Computed values

a collision-limit estimate on ωB97M-V//PBE0-D3(BJ) gives the gas-phase reaction BH2(SiH3) → BH(SiH3) + H (remark: not checked against measurements) a log10 k∞ (s⁻¹), upper bound, 200 °C of -30.4, a log10 k∞ (s⁻¹), upper bound, 300 °C of -22.1 and a log10 k∞ (s⁻¹), upper bound, 400 °C of -16.3. a collision-limit estimate on r2SCAN-D4//PBE0-D3(BJ) gives the gas-phase reaction ZrCl3(NMe2) → ZrCl2(NMe2) + Cl (remark: not checked against measurements) a log10 k∞ (s⁻¹), upper bound, 200 °C of -37.2, a log10 k∞ (s⁻¹), upper bound, 300 °C of -27.8 and a log10 k∞ (s⁻¹), upper bound, 400 °C of -21.2. a collision-limit estimate on ωB97M(2)//PBE0-D3(BJ) gives the gas-phase reaction Ga(tBu)Cl2 → GaCl2 + tBu (remark: not checked against measurements) a log10 k∞ (s⁻¹), upper bound, 200 °C of -11.4, a log10 k∞ (s⁻¹), upper bound, 300 °C of -6.0 and a log10 k∞ (s⁻¹), upper bound, 400 °C of -2.2. a collision-limit estimate on CCSD(T)//PBE0-D3(BJ) predicts that the gas-phase reaction Fe(CO)4(OH2) → Fe(CO)4 + H2O (remark: not checked against measurements; a ground state's spin is unsure; a large T1 diagnostic) has a log10 k∞ (s⁻¹), upper bound, 200 °C of 10.4, a log10 k∞ (s⁻¹), upper bound, 300 °C of 11.6 and a log10 k∞ (s⁻¹), upper bound, 400 °C of 12.5. a collision-limit estimate on r2SCAN-D4//PBE0-D3(BJ) predicts that the gas-phase reaction Si(CH2SiMe3)F3 → SiF3 + CH2SiMe3 (remark: not checked against measurements) has a log10 k∞ (s⁻¹), upper bound, 200 °C of -24.3, a log10 k∞ (s⁻¹), upper bound, 300 °C of -16.6 and a log10 k∞ (s⁻¹), upper bound, 400 °C of -11.1. a collision-limit estimate on CCSD(T)//PBE0-D3(BJ) predicts that the gas-phase reaction In(vinyl)3 → In(vinyl)2 + vinyl (remark: not checked against measurements) has a log10 k∞ (s⁻¹), upper bound, 200 °C of -13.9, a log10 k∞ (s⁻¹), upper bound, 300 °C of -8.0 and a log10 k∞ (s⁻¹), upper bound, 400 °C of -3.8. a collision-limit estimate on r2SCAN-D4//PBE0-D3(BJ) predicts that the gas-phase reaction In(nacnac) → In + nacnac (nacnac: N,N'-dimethyl-2,4-pentanediiminato) (remark: not checked against measurements; spin-orbit coupling is treated only roughly) has a log10 k∞ (s⁻¹), upper bound, 200 °C of -17.9, a log10 k∞ (s⁻¹), upper bound, 300 °C of -11.7 and a log10 k∞ (s⁻¹), upper bound, 400 °C of -7.3. a collision-limit estimate on PBE0-D3(BJ) gives the gas-phase reaction LaCp3(AsH3) → LaCp3 + AsH3 (remark: not checked against measurements) a log10 k∞ (s⁻¹), upper bound, 200 °C of 12.4. a collision-limit estimate on r2SCAN-D4//PBE0-D3(BJ) predicts that the gas-phase reaction Cu(thd) → Cu + thd (thd: 2,2,6,6-tetramethyl-3,5-heptanedionato) (remark: not checked against measurements) has a log10 k∞ (s⁻¹), upper bound, 200 °C of -19.9, a log10 k∞ (s⁻¹), upper bound, 300 °C of -13.2 and a log10 k∞ (s⁻¹), upper bound, 400 °C of -8.5. a collision-limit estimate on ωB97M-V//PBE0-D3(BJ) gives the gas-phase reaction [Sn(OEt)4]2 → 2 Sn(OEt)4 (remark: not checked against measurements) a log10 k∞ (s⁻¹), upper bound, 200 °C of 4.2, a log10 k∞ (s⁻¹), upper bound, 300 °C of 7.1 and a log10 k∞ (s⁻¹), upper bound, 400 °C of 9.1. a collision-limit estimate on CCSD(T)//PBE0-D3(BJ) gives the gas-phase reaction Ag(hfac)(py) → Ag(hfac) + pyridine (hfac: hexafluoroacetylacetonato, py: pyridine) (remark: not checked against measurements) a log10 k∞ (s⁻¹), upper bound, 200 °C of 4.7, a log10 k∞ (s⁻¹), upper bound, 300 °C of 7.2 and a log10 k∞ (s⁻¹), upper bound, 400 °C of 8.9. a collision-limit estimate on PBE0-D3(BJ) predicts that the gas-phase reaction Sn(NiPr2)4 → Sn(NiPr2)3 + NiPr2 (remark: not checked against measurements) has a log10 k∞ (s⁻¹), upper bound, 200 °C of 2.5, a log10 k∞ (s⁻¹), upper bound, 300 °C of 5.9 and a log10 k∞ (s⁻¹), upper bound, 400 °C of 8.2. a collision-limit estimate on ωB97M-V//PBE0-D3(BJ) predicts that the gas-phase reaction [Mg(iBu)2]2 → 2 Mg(iBu)2 (remark: not checked against measurements) has a log10 k∞ (s⁻¹), upper bound, 200 °C of 8.2, a log10 k∞ (s⁻¹), upper bound, 300 °C of 10.2 and a log10 k∞ (s⁻¹), upper bound, 400 °C of 11.6. a collision-limit estimate on PBE0-D3(BJ) gives the gas-phase reaction SbH2(NCO) → SbH2 + NCO (remark: not checked against measurements) a log10 k∞ (s⁻¹), upper bound, 200 °C of -16.4, a log10 k∞ (s⁻¹), upper bound, 300 °C of -10.5 and a log10 k∞ (s⁻¹), upper bound, 400 °C of -6.3. a collision-limit estimate on ωB97M(2)//PBE0-D3(BJ) gives the gas-phase reaction As(OEt)3 → As(OEt)2 + OEt (remark: not checked against measurements) a log10 k∞ (s⁻¹), upper bound, 200 °C of -16.2, a log10 k∞ (s⁻¹), upper bound, 300 °C of -9.8 and a log10 k∞ (s⁻¹), upper bound, 400 °C of -5.2. a collision-limit estimate on PBE0-D3(BJ) gives the gas-phase reaction TaO(OH)3 → TaO(OH)2 + OH (remark: not checked against measurements) a log10 k∞ (s⁻¹), upper bound, 200 °C of -38.2, a log10 k∞ (s⁻¹), upper bound, 300 °C of -28.3 and a log10 k∞ (s⁻¹), upper bound, 400 °C of -21.4. a collision-limit estimate on ωB97M-V//PBE0-D3(BJ) predicts that the gas-phase reaction HfI(NMe2)3 → HfI(NMe2)2 + NMe2 (remark: not checked against measurements) has a log10 k∞ (s⁻¹), upper bound, 200 °C of -24.4, a log10 k∞ (s⁻¹), upper bound, 300 °C of -16.6 and a log10 k∞ (s⁻¹), upper bound, 400 °C of -11.0. a collision-limit estimate on CCSD(T)//PBE0-D3(BJ) predicts that the gas-phase reaction Mn(Me-amd)2 → Mn(Me-amd) + Me-amd (Me-amd: N,N'-dimethylacetamidinato) (remark: not checked against measurements; the program warned about an electronic state) has a log10 k∞ (s⁻¹), upper bound, 200 °C of -25.0, a log10 k∞ (s⁻¹), upper bound, 300 °C of -17.2 and a log10 k∞ (s⁻¹), upper bound, 400 °C of -11.7. a collision-limit estimate on ωB97M-V//PBE0-D3(BJ) predicts that the gas-phase reaction Y(NHtBu)3 → Y(NHtBu)2 + NHtBu (remark: not checked against measurements) has a log10 k∞ (s⁻¹), upper bound, 200 °C of -22.2, a log10 k∞ (s⁻¹), upper bound, 300 °C of -14.6 and a log10 k∞ (s⁻¹), upper bound, 400 °C of -9.3. a collision-limit estimate on PBE0-D3(BJ) predicts that the gas-phase reaction GaCl2(OMe) → GaCl(OMe) + Cl (remark: not checked against measurements) has a log10 k∞ (s⁻¹), upper bound, 200 °C of -27.4, a log10 k∞ (s⁻¹), upper bound, 300 °C of -19.6 and a log10 k∞ (s⁻¹), upper bound, 400 °C of -14.2. a collision-limit estimate on PBE0-D3(BJ) gives the gas-phase reaction LaCp2(NH2) → LaCp2 + NH2 (remark: not checked against measurements) a log10 k∞ (s⁻¹), upper bound, 200 °C of -25.3, a log10 k∞ (s⁻¹), upper bound, 300 °C of -18.0 and a log10 k∞ (s⁻¹), upper bound, 400 °C of -12.9. a collision-limit estimate on CCSD(T)//PBE0-D3(BJ) predicts that the gas-phase reaction LaI2 → LaI + I (remark: not checked against measurements; a ground state's spin is unsure) has a log10 k∞ (s⁻¹), upper bound, 200 °C of -24.1, a log10 k∞ (s⁻¹), upper bound, 300 °C of -17.2 and a log10 k∞ (s⁻¹), upper bound, 400 °C of -12.4. a collision-limit estimate on ωB97M(2)//PBE0-D3(BJ) gives the gas-phase reaction GeH2(C2H4) → GeH2 + C2H4 (remark: not checked against measurements) a log10 k∞ (s⁻¹), upper bound, 200 °C of 9.2, a log10 k∞ (s⁻¹), upper bound, 300 °C of 10.5 and a log10 k∞ (s⁻¹), upper bound, 400 °C of 11.4. a collision-limit estimate on r2SCAN-D4//PBE0-D3(BJ) gives the gas-phase reaction TeCl(NEt2) → TeCl + NEt2 (remark: not checked against measurements; spin-orbit coupling is treated only roughly) a log10 k∞ (s⁻¹), upper bound, 200 °C of -0.6, a log10 k∞ (s⁻¹), upper bound, 300 °C of 2.7 and a log10 k∞ (s⁻¹), upper bound, 400 °C of 5.0. a collision-limit estimate on PBE0-D3(BJ) predicts that the gas-phase reaction Co(SiCl3)(CO)4 → Co(SiCl3)(CO)3 + CO (remark: not checked against measurements; a ground state's spin is unsure) has a log10 k∞ (s⁻¹), upper bound, 200 °C of 1.6, a log10 k∞ (s⁻¹), upper bound, 300 °C of 4.6 and a log10 k∞ (s⁻¹), upper bound, 400 °C of 6.7. a collision-limit estimate on PBE0-D3(BJ) gives the gas-phase reaction [SnF2]2 → 2 SnF2 (remark: not checked against measurements) a log10 k∞ (s⁻¹), upper bound, 200 °C of 1.7, a log10 k∞ (s⁻¹), upper bound, 300 °C of 4.6 and a log10 k∞ (s⁻¹), upper bound, 400 °C of 6.5. a collision-limit estimate on CCSD(T)//PBE0-D3(BJ) predicts that the gas-phase reaction MgCp(CF3) → MgCp + CF3 (remark: not checked against measurements) has a log10 k∞ (s⁻¹), upper bound, 200 °C of -14.5, a log10 k∞ (s⁻¹), upper bound, 300 °C of -8.9 and a log10 k∞ (s⁻¹), upper bound, 400 °C of -4.9. a collision-limit estimate on PBE0-D3(BJ) gives the gas-phase reaction [InH2(vinyl)]2 → 2 InH2(vinyl) (remark: not checked against measurements) a log10 k∞ (s⁻¹), upper bound, 200 °C of 9.1, a log10 k∞ (s⁻¹), upper bound, 300 °C of 10.9 and a log10 k∞ (s⁻¹), upper bound, 400 °C of 12.1. a collision-limit estimate on CCSD(T)//PBE0-D3(BJ) gives the gas-phase reaction HfCl4(thf) → HfCl4 + THF (thf: tetrahydrofuran) (remark: not checked against measurements) a log10 k∞ (s⁻¹), upper bound, 200 °C of 7.6, a log10 k∞ (s⁻¹), upper bound, 300 °C of 9.4 and a log10 k∞ (s⁻¹), upper bound, 400 °C of 10.7. a collision-limit estimate on r2SCAN-D4//PBE0-D3(BJ) predicts that the gas-phase reaction Fe(C6H6)(C4H6) → Fe(C6H6) + butadiene (C4H6: butadiene) (remark: not checked against measurements; the functionals disagree widely) has a log10 k∞ (s⁻¹), upper bound, 200 °C of -9.1, a log10 k∞ (s⁻¹), upper bound, 300 °C of -4.0 and a log10 k∞ (s⁻¹), upper bound, 400 °C of -0.5. a collision-limit estimate on ωB97M-V//PBE0-D3(BJ) predicts that the gas-phase reaction Ge(NMe2)(OiPr)3 → Ge(OiPr)3 + NMe2 (remark: not checked against measurements) has a log10 k∞ (s⁻¹), upper bound, 200 °C of -14.6, a log10 k∞ (s⁻¹), upper bound, 300 °C of -8.4 and a log10 k∞ (s⁻¹), upper bound, 400 °C of -4.2. a collision-limit estimate on ωB97M-V//PBE0-D3(BJ) gives the gas-phase reaction AuMe(CO) → AuMe + CO (remark: not checked against measurements) a log10 k∞ (s⁻¹), upper bound, 200 °C of 2.7, a log10 k∞ (s⁻¹), upper bound, 300 °C of 5.2 and a log10 k∞ (s⁻¹), upper bound, 400 °C of 7.0.